Calculated properties

According to r2SCAN meta-GGA, a neutral N vacancy in w-BN [P63mc] (48-atom cell) has a net spin moment of the cell of 1 μB and a largest spin moment on one atom of 0.218 μB.
According to DFT (PBEsol), a neutral vacant O site (Va(O)) (site 2 of 3) in Ti2LaKO6 [Amm2] (40-atom supercell) (remark: doubtful: the moment doesn't fit the electron count, so bands are partly filled on this k-mesh) has a net spin moment of the cell of 1.037 μB and a largest spin moment on one atom of 0.087 μB.
At the DFT (PBEsol) level, a neutral Nb-on-Pb antisite in Pb2AlNbO6 [Pm] (30-atom cell) (remark: doubtful: the moment doesn't fit the electron count, so bands are partly filled on this k-mesh) shows a net spin moment of the cell of 1.84 μB and a largest spin moment on one atom of 0.776 μB.
According to DFT (PBEsol), Sc replacing Ti (Sc(Ti)) in TiHfO4 [Pmn2_1] (1 out of 4) has a net spin moment of the cell of 1 μB and a largest spin moment on one atom of 0.125 μB.
According to WC, a neutral F vacancy (site 2 of 3) in InBF4 [Pnma] (24-atom cell) has a net spin moment of the cell of 1 μB and a largest spin moment on one atom of 0.478 μB.
At the DFT (PBE) level, Ti replacing In (Ti(In)) in AlGaIn2O6 [P-6m2] (1 out of 6) (remark: doubtful: the moment doesn't fit the electron count, so bands are partly filled on this k-mesh) shows a net spin moment of the cell of 0.686 μB and a largest spin moment on one atom of 0.562 μB.
At the DFT (PBEsol) level, Sb substituting for Mg (site 1 of 2) in Mg2SnSiN4 [I-4] (1 in 8) (remark: doubtful) shows a net spin moment of the cell of 0.153 μB and a largest spin moment on one atom of 0.031 μB.
At the DFT (PBE) level, Nb replacing Hf (Nb(Hf)) in HfLi2O3 [C2/m] (25% Nb-doped) (remark: doubtful) shows a net spin moment of the cell of 0.965 μB and a largest spin moment on one atom of 0.518 μB.
At the DFT (PBEsol) level, Sb substituting for Si in β-Si3N4 [P63/m] (1 in 12) (remark: doubtful) shows a net spin moment of the cell of 0.333 μB and a largest spin moment on one atom of 0.069 μB.
According to DFT-LDA, Sn substituting for Ga (site 3 of 5) in Ga5AlP6 [P3m1] (20% Sn) (remark: doubtful) has a net spin moment of the cell of 0.212 μB and a largest spin moment on one atom of 0.042 μB.
According to DFT (PBEsol), B replacing C (B(C)) (site 1 of 6) in SnSi5C6 [P3m1] (1 out of 18) (remark: doubtful) has a net spin moment of the cell of 0.044 μB and a largest spin moment on one atom of 0.006 μB.
According to DFT (PBE), Bi replacing Ti (Bi(Ti)) in TiSrO3 [R3m] (1 out of 7) has a net spin moment of the cell of 1 μB and a largest spin moment on one atom of 0.116 μB.
At the DFT-LDA level, Sb replacing vanadium (Sb(V)) in a sheet of VF4 (1 out of 4) (remark: doubtful: the moment doesn't fit the electron count, so bands are partly filled on this k-mesh) shows a net spin moment of the cell of 3.778 μB and a largest spin moment on one atom of 1.124 μB.
According to DFT (PBEsol), Bi replacing Te (Bi(Te)) in Pb2STe [R-3m] (1 out of 7) (remark: doubtful) has a net spin moment of the cell of 0.924 μB and a largest spin moment on one atom of 0.188 μB.
At the PBE0 level, Si replacing N (Si(N)) (next to 3 Al and 3 Sc) in AlSc2N3 [P-3m1] (8.33% Si-doped) (remark: doubtful) shows a net spin moment of the cell of 0.250 μB and a largest spin moment on one atom of 0.061 μB.
At the DFT-LDA level, Bi replacing Se (Bi(Se)) (next to 3 Mo) in WMoSe4 [P-6m2] (1 out of 16) (remark: doubtful) shows a net spin moment of the cell of 0.001 μB and a largest spin moment on one atom of 0.000 μB.